HSE06 run on 3C-silicon carbide, manganese atom occupying a silicon lattice site (MnSi), net magnetization 4 μB (q = -1), 5 μB (q = -2) (remark: such values missed their lab check) finished: spectral width of the emission at T = 0 K (h⁺ capture, initial q = -2) = 0.37 eV
HSE06 on r²SCAN geometries run on GaAs (gallium arsenide) (F4̄3m), interstitial Ni at the As core of the vacancy-type Frank partial dislocation, Burgers vector b = 1/3⟨111⟩, dislocation line ∥ ⟨110⟩, stacking fault plane (111), most stable core found, defect spacing along the line 16.0 Å (remark: the same calculation in r2SCAN missed its lab check in Si; the clean core has a lower form, which was corrected for) finished: defect–dislocation binding energy for q = 0, positive for attraction = 0.93 eV
PBEsol on HSE06 geometries run on rutile (titanium dioxide), defect pair of a magnesium atom occupying a titanium lattice site and an aluminum atom occupying a titanium lattice site (MgTi–AlTi), charge 0, spin 1/2, about C1 symmetry, nucleus: Al with 6 O at 1.77 to 2.04 Å, part of the defect, 2.04 Å from the atom with the most spin (remark: a lower, rearranged state exists; the isotropic part lacks core polarization) finished: ²⁷Al isotropic hyperfine coupling constant = -8.55 MHz, b(²⁷Al) = (A∥ − A_iso)/2 = 0.97 MHz
RPBE//rev-vdW-DF2 run on reaction Mo(N(CH3)2)3(NH2)* + H* → Mo(N(CH3)2)2(NH2)* + HN(CH3)2* on Mo/N-terminated β-Mo2N(001) (remark: this method puts whole depositions too far uphill) finished: reaction energy E_rxn, non-interacting separate adsorbates = -0.70 eV
r²SCAN with HSE06 band edges run on MgZnO₂ (Pmc2₁), boron atom occupying a magnesium lattice site (BMg), alloy with an ordered atomic arrangement (remark: a further charge may be stable; this method missed its lab check) finished: most positive thermodynamically stable charge state = 1 e, lowest value of q among the stable charge states = 0.00 e
r2SCAN run on WN (tungsten mononitride) (Pm3̄m), sulfur hopping between interstitial positions, in its equilibrium configuration S kicks out a host N and occupies its site, at the rate-limiting transition state for 3D diffusion, S coordinated by 5 N and 4 W, host N displaced off-lattice finished: minimum S-N distance = 2.03 angstrom, minimum S-W distance = 2.35 angstrom, S–vacancy distance (vacancy on the nearest ideal N site) = 0.98 angstrom
ωB97M-V//ωB97X-D3(BJ) run on the gas-phase dissociation YCl2(OtBu)⁺ → YCl2 + OtBu⁺ (rearranged) (remark: not checked against measurements) finished: energy of dissociation at 0 K = 1.71 eV
r²SCAN-D4//ωB97X-D3(BJ) run on WO₂Cl₂(g) + HN(CH₃)₂(g) → WO₂(N(CH₃)₂)Cl(g) + HCl(g) (remark: the same calculation in ωB97M-V missed its lab check on activation energies) finished: enthalpy of the singlet transition state relative to the separated reactants at 298 K = 24.4 kJ/mol
PBEsol run on OH-terminated α-cristobalite SiO₂(101) with 4.9 single Si-OH groups per nm², band of the bend of OH bonded to Si (mixed with the Si-O stretch of OH bonded to Si; the higher in wavenumber of 2 such; one mode per cell) at the reacting site before the step O-SiH2I* + H2O → O-SiH2(OH)* + HI (earlier: SiH2I2 binds at O-H and loses I as HI), cell area 1.6 nm² (remark: not checked against measurements; rough, from few k-points) finished: IIR per cell (in-plane, x + y) = 95 km/mol
r²SCAN+rVV10 run on amorphous Si₂N₂O whose surface holds 1.7 NH₂, 3.4 OH and 3.4 NH per nm², following adsorption of 5.1 HF per nm², 1.18 nm² surface cell (remark: a rebuilt layer, which a real surface needn't reach; one patch of a glass that a learned potential made; the starting surface has a lower form) finished: Ev of the slab's upper half relative to E_vac = -5.99 eV, lowest unoccupied state in the upper half of the slab, referenced to the vacuum level = -0.98 eV
r²SCAN with HSE06 band edges run on trigonal lithium niobate, rhodium atom occupying a lithium lattice site (RhLi), dopant-favourable growth limit, (Δμ_Rh, Δμ_Li) = (0, -3.02) eV with respect to the elements (remark: the defect may not keep this charge in a larger cell; an unsure finite-size correction; not checked against measurements) finished: E_f(q = +6, EF = E_VBM) = -9.31 eV
r2SCAN run on Cu at the bcc Mo Σ11 (113)[11̄0] symmetric tilt boundary, Mo substitutional site, 1.5 Å off the boundary plane, 1 solute/0.99 nm² (remark: this method missed its lab check) finished: dopant or impurity segregation energy, bulk Mo substitutional site as zero (negative if trapped) = -0.75 eV
r2SCAN run on wurtzite AlN with Be on 16.7% of the cation sites and Ge on 16.7% of the cation sites, stress-free, one quasi-random Al32Be8Ge8N48 cell, uniform polarization reversal through the layered hexagonal structure (remark: not checked against measurements) finished: energy barrier to polarisation reversal, ΔEb = 333.3 meV per formula unit, reaction energy of polarization switching, E_final − E_initial, without dopant rearrangement = -0.7 meV per formula unit, spontaneous polarization Ps (half the switched charge along c) = 140.1 μC/cm2
HSE06 run on theta-alumina, defect pair of a magnesium atom occupying an aluminum lattice site and a magnesium atom occupying an aluminum lattice site (MgAl–MgAl), global-minimum configuration found for each charge state (remark: the pair may not be bound; not checked against measurements) finished: (0/−1) charge transition level above the VBM = 0.71 eV, ∂(ε(0/-1) − E_VBM)/∂P = -3 meV/GPa, ∂(E_CBM − ε(0/-1))/∂P = 49 meV/GPa
r2SCAN run on amorphous 1:2:1 indium-gallium-zinc oxide, O atom (bonded to 2 In and 1 Ga; 3.21 Å from the defect) at an O vacancy with one H 3.9 Å away (charge -1; as H on metal; the missing O was bonded to 2 Ga and 1 Zn; the metals nearest to the vacant site are Ga at 1.3 Å, Ga at 2.1 Å, In at 2.1 Å, Ga at 3.3 Å and Ga at 3.4 Å) (remark: such values missed their lab check; a learned potential made the glass; metals trap two of the electrons, and in HSE06 such forms are almost never as stable as charge +1) finished: ¹⁷O C_Q = 4.60 MHz, asymmetry parameter η of the electric field gradient tensor = 0.44
HSE06 ΔSCF on r²SCAN+rVV10 geometries run on clean Si(100)-p(2×2) surface with asymmetric dimers, N atom (bonded to H, C and Si) of intact adsorbed SiH2(NHtBu)2, surface concentration Γ = 0.42 nm⁻² (remark: not checked against measurements; at best metastable, as a reacted form is lower) finished: core-level N 1s binding-energy shift (relative to N bonded to H, C and Si in gaseous SiH2(NHtBu)2) = -0.16 eV
r2SCAN run on interstitial H in amorphous In-Si oxide (In:Si = 14:1), charge -1, as a hydroxyl whose O is bonded to In at 2.19 Å, In at 2.25 Å, with the next O 2.21 Å from H (remark: a learned potential made the glass; this method's wavenumbers just missed their lab check) finished: harmonic vibrational frequency of the O-H stretch = 3652 cm-1, d(O–H) = 0.969 angstrom, net Bader charge of H = 0.55 e
harmonic transition-state theory on rev-vdW-DF2 run on splitting of surface-bound Ta(NH₂)I₄ into surface-bound TaI₄ and NH₂ on the nitrogen-terminated (101̄1) face of the epsilon phase of TaN (remark: this method missed its lab check on barriers; the barrier may be far too high, as the path may not begin at the reactant's lowest pose; only an estimate, as no saddle converged) finished: log10 of the forward rate constant in s⁻¹ at 200 °C = 2.4, log10 of the forward rate constant in s⁻¹ at 300 °C = 4.3, log10 of the forward rate constant in s⁻¹ at 400 °C = 5.6, 300 °C reverse rate constant per site at unit coverages, log10(k/s⁻¹) = -0.4
r²SCAN+rVV10 run on amorphous SiBCN with 8% H (modelled as Si28B24N54C8H10), reaction B-C + CH3OH → B-OCH3 + H-C of one molecule with one B-C bond, at one 1.53 Å bond picked for a low transition state, with the attacked B bonded to 2 N and 1 C, and the leaving C to 2 B and 2 Si at angles of 86°, 113° and 129° to the bond (remark: barely checked against measurements; the glass is a bond-switching model; this glass's gap and easiest reactions may be those of defects; probably about 0.2 eV too low, to judge by coupled cluster on molecules) finished: E(TS) − E(free molecule) − E(empty glass) = 1.01 eV, barrier height from the molecule's lowest-energy configuration adjacent to the bond = 1.49 eV
PBEsol on HSE06 geometries run on β-silicon nitride, silver atom occupying a silicon lattice site (AgSi), charge -2, spin 1/2, about Cs symmetry, nucleus: N with 2 Si at 1.63 to 1.64 Å and 1 Ag at 2.09 Å, 2.09 Å from the atom with the most spin, mean of 2 alike finished: isotropic ¹⁴N hfcc = 2.71 MHz, ¹⁴N anisotropic hyperfine constant b (A∥ = a + 2b) = 2.75 MHz, ¹⁴N quadrupole coupling constant e²qQ/h = -0.75 MHz, spin density integrated over the atom's Voronoi cell = 0.055 electrons
B3LYP-D4/C-PCM with 12 explicit outer waters run on uncharged aqueous species [WO(H₂PO₄)(OH)₂(H₂O)₂], octahedral, doublet, ligand bound by 1 phosphoryl O, protonated at phosphoryl O ×2; ligand, in any protonation state: phosphate (remark: a structure keeps a stray imaginary mode) finished: mean coordination bond length ⟨W–O(phosphoryl)⟩ = 2.078 angstrom, average W=O bond length = 1.729 angstrom, average tungsten–hydroxide bond distance = 1.966 angstrom, average W–OH₂ bond length = 2.211 angstrom, H-bond count with outer waters (solute as donor) = 6, number of H-bonds accepted by the solute from the outer waters = 5
r²SCAN+rVV10 run on beryllium- and zirconium-codoped wurtzite AlN, with 16.7% and 16.7% of cation sites occupied, respectively, zero stress, single Al₃₂Be₈Zr₈N₄₈ SQS, homogeneous polarization switching via the nonpolar h-BN-like phase (remark: this method missed its lab check; real films switch at far lower fields) finished: intrinsic coercive field for forward switching, from the steepest slope of the energy path = 19.2 MV/cm, intrinsic switching field from the maximum slope of the energy path, backward = 18.8 MV/cm
RPBE run on Cl diffusion along the Σ3 (112)[1-10] symmetric tilt grain boundary in fcc Cu (remark: the same calculation in r2SCAN missed its lab check) finished: migration energy of the substitutional chlorine–copper vacancy complex along [111̄] = 0.99 eV, energy barrier for Cl interstitial or interstitialcy migration along [11̄0] = 0.35 eV, energy barrier for Cl interstitial or interstitialcy migration along [111̄] = 0.54 eV
PBEsol on r²SCAN geometries run on excess Ru atom in non-crystalline GeO₂, in charge state -1, EF = (E_VBM + E_CBM)/2, averaged over the most favourable site per cell (remark: not checked against measurements; a learned potential made the glass) finished: dissolution energy relative to bulk Ru = 4.05 eV, insertion energy relative to an isolated Ru atom = -3.72 eV
optB88-vdW//rev-vdW-DF2 run on Al(CH₃)₂Cl on Al-terminated Al₃Ta(110) with 8.6 preadsorbed CH₃O per nm², surface cell area 1.4 nm² (remark: the same calculation in rev-vdW-DF2 missed its lab check on clean surfaces; an adsorbed state may be short-lived; the layer has a lower arrangement that the search missed; it binds differently on the clean surface) finished: adsorption energy relative to that on the clean surface (positive = destabilized) = 0.85 eV
LAK on r²SCAN geometries run on amorphous In-Ga oxide (In:Ga = 2:1), H atom (of a hydroxyl; nearest O at 1.006 and 1.57 Å; its O has In at 2.09 Å (which has 7 O), In at 2.19 Å (6 O), In at 2.36 Å (6 O)) at interstitial H (charge +1; as a hydroxyl; nearest metals In at 2.3 Å, In at 2.5 Å, In at 2.8 Å, In at 2.8 Å and In at 2.8 Å) (remark: such values missed their lab check, which had only other elements; a learned potential made the glass) finished: ²H quadrupole coupling C_Q (eQV_zz/h) = 0.170 MHz, asymmetry parameter η of the electric field gradient tensor = 0.06
ωB97X-D3(BJ) run on gaseous MgCp(iPr)⁻, doublet, anion of: (cyclopentadienyl)(isopropyl)magnesium (remark: the ion is at best metastable) finished: Hirshfeld charge on Mg = 0.07 e, total Hirshfeld charge of the cyclopentadienyl group = -0.56 e, net charge on the isopropyl ligand from Hirshfeld population analysis = -0.51 e, Hirshfeld spin population on the Mg atom = 0.69, total Hirshfeld spin population of the C5H5 fragment = 0.17, Hirshfeld α−β spin population on the isopropyl ligand = 0.14
r²SCAN+rVV10 run on In adatom on freestanding h-BN monolayer with a B vacancy, biaxially stretched by 4%, adatom at its binding site finished: q_Bader(In) = 1.58 e, Hirshfeld-partitioned spin magnetization on In = 0.00 Bohr magnetons, net magnetic moment (spin) = 0.0 Bohr magnetons, minimum In–N distance = 1.97 angstrom
r²SCAN+rVV10 run on diamond(100)-(2×1), with one H on each dimer atom, etch step (*C)2(*CH)CH + HF(g) → (*C)2CHF + *CH2 (HF breaking the C-C dimer bond), 1.01 nm² surface cell finished: change in the slab's outward dipole per simulation cell on going from the unreacted surface to the saddle point = -0.84 e Å, outward supercell dipole with surface-bound products minus that of the starting surface = -0.16 e Å
B3LYP-D4/C-PCM run on H₂PO₄⁻ attack on a Si(OSiH₃)₂(OH)-OH cluster representing SiO₂ with Si–O bond rupture in aqueous medium, associative pathway, 3 additional explicit waters, etchant concentration 1 mol/L (remark: this method missed its lab check) finished: increase in Gibbs energy at 25 °C across the pair of points setting the barrier in ωB97M-V = 56.0 kJ/mol
optB88-vdW//rev-vdW-DF2 run on reaction Ni(iPr-amd)2(g) + 3 Al(C2H5)3(g) → NiAl(s) + 2 Al(iPr-amd)(C2H5)2(g) + 5 C2H4(g) + 5/2 H2(g), iPr-amd: N,N'-diisopropylacetamidinate (remark: this method missed its lab check, putting depositions too far uphill) finished: E_elec(products) − E_elec(reactants) = -1.28 eV, Gibbs free energy of reaction at 200 °C and 1 bar partial pressure of each gas = -5.25 eV, Gibbs free energy of reaction at 300 °C and 1 bar partial pressure of each gas = -5.94 eV, Gibbs free energy of reaction at 400 °C and 1 bar partial pressure of each gas = -6.62 eV
ωB97X-D3(BJ) run on the transition state of the gas-phase abstraction Ru(CH3)Cp(CO)2 + CH3 → Ru(CH2)Cp(CO)2 + CH4, doublet path finished: d(C–H) of the breaking bond = 1.30 angstrom, C-H Mayer bond order (breaking bond) = 0.56, length of the forming C–H bond = 1.40 angstrom, Mayer bond order of the forming C-H bond = 0.50